| formula | symmetry | functional | remark | ΔH_f [eV per atom] |
|---|---|---|---|---|
| Zn2HgCdSe3Te | P1 | DFT-LDA | - | -0.47 |
| A15 V3Sb | - | RPA@r²SCAN | - | -0.32 |
| LuLaS3 | Pnma | MACE-MPA-0 (machine-learned potential) | - | -2.16 |
| V5WN3 | P3m1 | optB88-vdW | doubtful: it includes the strain energy of another functional's geometry | -0.81 |
| Ti3Zr2HfN6 | C2/m | r²SCAN | - | -1.90 |
| Cu2SrSiS4 | I-42m | optB88-vdW | doubtful: it includes the strain energy of another functional's geometry | -1.05 |
| TiW5Si4 | P4/mmm | optB88-vdW | doubtful: it includes the strain energy of another functional's geometry | 0.18 |
| Ag4TiTe2S2 | C2 | PET-OMat-S (machine-learned potential) | - | -0.39 |
| Zn2SrCs2Se3S | Cm | HSE | - | -1.35 |
| Pd2BaSb | R-3m | HSE | - | -0.96 |
| Al4NP2As | P-4m2 | GGA-PBEsol | - | -0.57 |
| Sn4PbSeTe4 | I4mm | PET-OMAD-S (machine-learned potential) | - | -0.32 |
| TaKAs2 | I-42d | rSCAN | - | -0.32 |
| Zn5Mg2O7 | R3m | GGA-PBEsol | - | -1.80 |
| Zn4SSeTe2 | Cm | r²SCAN+D3(BJ)-ATM | - | -0.68 |
| IrPdLaGe2 | I-4m2 | N12 | - | -0.85 |
| CuLaC2 | Amm2 | PET-OMat-S (machine-learned potential) | - | -0.04 |
| Cu3PSe4 | P-43m | SevenNet-l3i5 (machine-learned potential) | - | -0.13 |
| AlGa3InSb5 | R3m | PET-OMAD-S (machine-learned potential) | - | -0.10 |
| NbHfN2 | P-3m1 | LAK | - | -1.44 |
| TiTaGe2Si2 | Amm2 | DFT-LDA | - | -0.37 |
| Fr2K2OI2 | I4/mmm | r²SCAN+D3(BJ)-ATM | - | -1.63 |
| ZnMg3KPAs2 | Pmm2 | GGA-PBEsol | - | -0.54 |
| PbCs2ClI3Br2 | Fmm2 | BLYP | doubtful: it includes the strain energy of another functional's geometry | -1.05 |